First-principles data

cubic zinc lead selenide (ZnPb₃Se₄) in Pm3̄m
functional: r2SCAN
remark: doubtful: the cell and its end members may not have kept one structure
mixing enthalpy with respect to Fm3̄m PbSe and Fm3̄m ZnSe: 122.3 meV atom⁻¹

tetragonal zinc lead selenide (ZnPbSe₂) in P4/mmm
functional: optB88-vdW
remark: doubtful: it includes the strain energy of another functional's geometry
mixing enthalpy with respect to Fm3̄m PbSe and Fm3̄m ZnSe: 144.3 meV atom⁻¹